compound	symmetry	functional	bulk modulus B [GPa]	experimental value
Ti2VPd	P4/mmm	r2SCAN	141	-
Ru (elemental ruthenium)	-	r2SCAN	340	bulk modulus = 327 GPa (hcp)
Li2HfN2	P-3m1	r2SCAN	146	-
orthorhombic Gd2TiO5	-	r2SCAN	142	-
YZr5O12	P1	r2SCAN	197	-
Ba2NiUO6	Fm-3m	r²SCAN+U	125	-
hexagonal YPdPb	No. 189	r2SCAN	92	-
cubic HgCd3Se4	No. 215	r²SCAN+rVV10	54	-
trigonal Cs2In4O7	No. 162	r²SCAN+rVV10	108	-
monoclinic SnSbTe3	No. 11	r²SCAN+rVV10	34	-
monoclinic Ho2C2Te	No. 12	r2SCAN	84	-
orthorhombic FeAsO4 (iron(III) arsenate)	No. 74	r²SCAN+U	95	-
orthorhombic Na2PtO2	No. 71	r2SCAN	79	-
orthorhombic YNi4Ge2	No. 62	r2SCAN	133	-
orthorhombic BaGe6N8	No. 44	r2SCAN	131	-
Ti6VIr5	Cmmm	r2SCAN	230	-